DFT results

Ti-doped Σ13 (320)[001] symmetric tilt grain boundary in fcc Cu, one solute per 0.69 nm² of boundary area by GGA-PBEsol (remark: the same calculation in r2SCAN missed its lab check) => segregation energy from a substitutional site in bulk Cu (negative if bound) (most stable site) -0.57 eV